Calculated properties

| Compound | Symmetry | System | Functional | Remark | Result |
|---|---|---|---|---|---|
| alpha-Al2O3 | R-3c | Ge on Al's site next to Zn on Al's site, charge 0, atom: Ge with 6 O at 1.89 to 1.91 Å, part of the defect | HSE06 ΔSCF on r2SCAN geometries | such values missed their lab check | Ge 2p core-level binding energy shift relative to substitutional Ge on the Al site in charge state +1 -0.69 eV |
| α-cristobalite SiO2(101) with a single-silanol density of 4.9 nm⁻² | - | reaction O-InMe2* + glycol → O-InMe(OCH2CH2OH)* + CH4 (co-reactant's ligand exchange; following O-H* + InMe3 → O-InMe2* + CH4; the grafted In is bonded to one O and one OH of the surface), cell area 1.63 nm² | HSE06-D3(BJ)//r2SCAN+rVV10 | - | calculated band gap of the thin slab before the reaction step (surface states included) 5.89 eV; E_HOMO (slab, vs. vacuum, before reaction) -7.14 eV; E_LUMO − E_vac of the slab before reaction -1.25 eV; calculated thin-slab band gap including surface states at the transition state 6.14 eV; calculated HOMO–LUMO gap of the thin slab after reaction (including surface states, any gaseous by-product removed) 5.84 eV; highest occupied level of the slab relative to the vacuum level after the reaction and removal of any gaseous product -7.29 eV |
| pristine Si(001)(2×1) | - | reaction SiH3Cl(g) → SiH2Cl* + H* (dissociative adsorption) at facing atoms of two dimer rows (bare Si and bare Si), cell area 2.36 nm² | transition-state theory on rev-vdW-DF2//r2SCAN+rVV10 | r2SCAN+rVV10 missed its lab check on barriers | log_10 k(400 °C) for barrier crossing by the adsorbed reactant (k in s⁻¹) 10.4; log_10 k(600 °C) for barrier crossing by the adsorbed reactant (k in s⁻¹) 10.6 |
| gas-phase protolysis Pt(MeCp)(CH3)2I + HI → Pt(MeCp)(CH3)I2 + CH4 | - | - | ωB97X-D3(BJ) | - | S(products) − S(reactants) at 298 K and 1 bar -10.4 J/(mol K); zero-point energy correction to the reaction enthalpy 7.7 kJ/mol |
| *CH2NH2 → *CHNH2 + *H on the Si/Ti-terminated Ti5Si3(0001) facet | - | - | RPBE//rev-vdW-DF2 | the program warned about an electronic state; the barrier may be too low, as DFT didn't follow the whole path | E_TS − E_IS, with the adsorbed reactant as initial state 1.10 eV |
| Zn at the Σ9 (114)[1-10] symmetric tilt grain boundary in fcc Cu | - | one solute atom per 1.08 nm² | RPBE | only its sign in r2SCAN was checked against measurements | solute-induced change in the work of separation per solute atom in the Rice-Wang model, lowest-energy site on either fracture surface (negative = embrittling) -0.17 eV |
| CCHCHCHO* dissociation to CHCHCHC* + O* at the (111) surface of platinum | - | - | r2SCAN+rVV10//rev-vdW-DF2 | the same calculation in rev-vdW-DF2 missed its lab check | E_TS − E_IS, with the adsorbed reactant as initial state 1.66 eV |
| melt-quenched amorphous InGaZnO4 (quench rate 3 K/ps) | - | O atom (neighbours Zn at 2.00 Å (which has 5 O), Zn at 2.02 Å (5 O), Zn at 2.05 Å (4 O), In at 2.18 Å (5 O)), pristine structure from quench run 5, 1 eV line broadening, absolute energy scale set by the measured peak of ZnO | r2SCAN with a full core hole | not checked against measurements; a learned potential made the glass | O K-edge XAS peak cross-section (1st of 3 peaks) 0.92 Mb; σ_peak (O K-edge, 2nd of 3 peaks) 0.95 Mb; σ_abs at the 3rd of 3 O K-edge peaks 0.39 Mb |
| zinc-blende SiC | - | Cu_Si, 3C polytype, charge -1, spin 1, about C3v symmetry, nucleus: Cu with 4 C at 1.99 to 2.02 Å, part of the defect and with the most spin | r2SCAN on HSE06 geometries | - | Voronoi spin population of the atom 0.570 electrons |
| reaction Al(Me-amd)I2* → Al(Me-amd)I* + I* on Al/Cu-terminated θ-CuAl2(101) | - | Me-amd: N,N'-dimethylacetamidinate | RPBE//rev-vdW-DF2 | this method puts whole depositions too far uphill | ΔE_rxn (species adsorbed separately) -0.27 eV |
| Zn2SnO4 (P4122) with 6.25% of the Zn sites occupied by In (1.5×10²¹ cm⁻³) | - | neutral impurity under periodic boundary conditions, site surrounded by 6 O, site-symmetry group 2, cell held at the undoped r2SCAN lattice, without spin-orbit coupling | r²SCAN | not checked against measurements; another form is close in energy, and other methods may prefer it | Fermi energy measured from the bottom of the conduction band for rigid filling of the undoped host bands with as many electrons 1.380 eV; N(E_F) of the undoped host with rigid bands filled to the same electron concentration 2.2e+21 per eV per cm³ |
| IrH(PF3)3 + SiH2Cl2 → IrH2(SiHCl2)(PF3)3 (gas phase, oxidative addition) | - | - | r2SCAN-D4//ωB97X-D3(BJ) | the same calculation in ωB97M-V missed its lab check on transition metals' reaction enthalpies | enthalpy change of the reaction at 298 K -168.7 kJ/mol |
| reaction Ru(CH3C(O)CHC(CH2)O)* → Ru* + CH3C(O)CHC(CH2)O* on Al/Ru-terminated RuAl(110) | - | - | rev-vdW-DF2 | the saddle has no imaginary mode on a rigid slab | transition-state Ru–O bond length for the bond being broken 2.33 Å; net adsorbate charge at the transition state from Bader analysis -2.04 e; zero-point vibrational energy correction to the forward reaction barrier 0.00 eV |
| aqueous [Ag(C3H3N2)2]⁻ | - | linear, singlet, ligand bound by 2 ring N; ligand, in any protonation state: imidazole | ωB97M-V/SMD//B3LYP-D4 with no outer waters | - | Wiberg bond order between silver and the coordinated ring nitrogen 0.32 |
| amorphous indium-gallium oxide (1:1 In:Ga) | - | O atom (bonded to 2 In and 1 Ga; 3.10 Å from the defect) at an O vacancy (charge 0; the missing O was bonded to 3 In and 1 Ga; nearest metals Ga at 1.5 Å, In at 2.0 Å, In at 2.4 Å, In at 2.5 Å and Ga at 3.5 Å) | HSE06 on r2SCAN geometries | such values missed their lab check; a learned potential made the glass | ¹⁷O C_Q 4.84 MHz |
| CF2* dissociation to CF* + F* at the (100) surface of iridium | - | - | rev-vdW-DF2 | - | transition-state C–F bond length for the bond being broken 1.72 Å; magnitude of the imaginary frequency at the transition state in the rigid-slab approximation 313 cm-1; net adsorbate charge at the transition state from Bader analysis -0.54 e; zero-point vibrational energy correction to the forward reaction barrier -0.04 eV |
| fluorinated rutile TiO2(110) surface (5.2 terminal F/nm², 5.2 bridging F/nm²) | - | C atom (bonded to 3 H and O) of intact adsorbed MeOH, surface coverage 0.87 nm⁻² | r2SCAN ΔSCF on r2SCAN+rVV10 geometries | its lab check passed, but had no case like this; one of several forms of this termination; the surface is metastable, as it has a lower form | C 1s core ionization energy (relative to the vacuum level of the surface with no adsorbate, calibrated using one experimental peak) 292.93 eV |
| amorphous In-Ga-Zn oxide (In:Ga:Zn = 3:1:2) | - | O atom (bonded to 1 Ga and 3 Zn; 3.49 Å from the defect) at interstitial H (charge -1; as a hydroxyl; nearest metals Ga at 2.3 Å, Zn at 2.5 Å, In at 2.6 Å, In at 2.8 Å and Zn at 2.8 Å) | HSE06 on r2SCAN geometries | such values missed their lab check; a learned potential made the glass; it may ionize in a larger cell; metals trap two of the electrons, and in HSE06 such forms are almost never as stable as charge +1 | ¹⁷O C_Q -3.19 MHz |
| thermal atomic layer deposition of Ni on Ni(111) from Ni(CH2CHCH2)2 and H2O2, with Ni(CH2CHCH2)2 dosed first | - | doses: 10 Pa for 2 s then 100 Pa for 10 s, with 5 s purges | a mean-field microkinetic model on rev-vdW-DF2 (worse than guessing on published processes) | this model missed its lab check; may miss an oxide, with no Hubbard U; the model has no sink for the precursor's carbon, so any that stays limits growth; no sign that the precursor is stable; the precursor may go on decomposing, so the real window may end far lower; the film may be impure | upper bound of the ALD temperature window, 50–400 °C scan 250 °C |
| Si–O bond cleavage in the silicon oxynitride cluster model Si(NH2)(OH)2-OSiH3 by H2F3⁻ in aqueous solution | - | 3 additional explicit H₂O, etchant at 1 mol L⁻¹, associative reaction path | PBE0-D3(BJ)/SMD//B3LYP-D4 | this method missed its lab check | reactant-complex free energy at 25 °C, referenced to the free reactants -5.8 kJ/mol; Gibbs energy of activation Δ‡G for TS1 measured from the isolated reactants (formation of the Si-F bond, 25 °C) 29.3 kJ/mol; Gibbs energy change from the separated reactants to the first intermediate (adduct) at 25 °C -35.1 kJ/mol; ΔG‡ of TS2 (Si–F bond making with H transfer, 25 °C) measured from the separated reactants 10.7 kJ/mol; ΔG of the second intermediate vs. separated reactants (adduct, 25 °C) -14.0 kJ/mol; Gibbs free energy of TS3 (H transfer) relative to the separated reactants at 25 °C -6.8 kJ/mol |
| HF-mediated Ge–O cleavage of GeF3-OSiH3 in water (cluster model for the oxide of SiGe) | - | 3 additional explicit H₂O, etchant at 1 mol L⁻¹, associative reaction path | r2SCAN-D4/SMD//B3LYP-D4 | this method missed its lab check; no saddle was found, so a constrained structure stands in for it | ΔG(separated reactants → TS1) for Ge-F formation with 2 H transfers at 25 °C 26.3 kJ/mol |
| S at the O site near the interface of a-HfO2 on ML WS2 | - | 0.7 Å into the amorphous HfO2 from interface 1, at a site bonded to 2 Hf, Fermi level at the VBM of monolayer WS2, against orthorhombic S8 and O2 molecules | HISS | one site in one model; not checked against measurements | E_form(q = +1) 2.39 eV; E_form(q = 0) 2.76 eV |
| GaF3(01-12) at its fivefold site | - | ligand transfer F* + SiHCl(CH3)2 → H* + SiFCl(CH3)2, which hands H to a top Ga atom (originally bonded to 5 F), 2.01 nm² cell | r2SCAN+rVV10 | this method missed its lab check on barriers; a lower path may exist | activation energy from the adsorbed state 0.83 eV; TS energy relative to separated reactants -0.38 eV; reverse activation energy from the adsorbed products 0.62 eV |
| vacancy on the Ga site near the interface of Si3N4 on both polar surfaces of Al0.25Ga0.75N | - | d = 3.9 Å from interface 2 into Al0.25Ga0.75N, (000-1) N-face of Al0.25Ga0.75N abutting Si3N4, NN: 4 N | HISS | one site in one model; shallow levels aren't counted; a nearby site is lower; a lower state of another sort isn't counted; the defect moves or rebonds away from this site | energetically favoured charge state with E_F at the top of the Al0.25Ga0.75N valence band 4 e; stable charge state for the Fermi level at the Al0.25Ga0.75N conduction band minimum -3 e |